First-principles data

r²SCAN run on tetragonal V₆Au₂CN [P4/mmm, no. 123] finished: bulk modulus B = 192 GPa